First-principles data

| Formula | Case | Theory | Remark | Result |
|---|---|---|---|---|
| amorphous SiO₂ surface bearing 4.1 OH groups per nm² | tricarbonyl(cycloheptatriene)molybdenum adsorbed on a full inhibitor layer of trimethoxy(propyl)silane (bound by Si(nPr)(OMe)3 + H* → SiC5H13O2* + CH4O; 2.8 per nm²), surface cell area 1.45 nm², p = 10 Pa | transition-state theory on ωB97M-V//r2SCAN+rVV10 | not checked against measurements; one patch of a glass that a learned potential made; the slab has a lower form; with estimated vibrations | log10 of the equilibrium site occupancy (fraction of sites) by the intact molecule at 250 °C, neglecting reactions -8.6 |
| amorphous InGaZnO₄ with an unpassivated surface | etch step *In + *OH + HBr(g) → *In-Br + H2O(g) (HBr turning OH into H2O, with its Br going to In; once the site has reacted with 1 HBr), 1.16 nm² supercell | ωB97M-V//r2SCAN+rVV10 | not checked against measurements; one patch of a glass that a learned potential made; other bonds change too; the reference surface relaxed to a lower form | transition-state energy relative to the adsorbed products 1.58 eV; overall energy barrier, desorption included (largest energy rise from any state to any later state) 1.38 eV |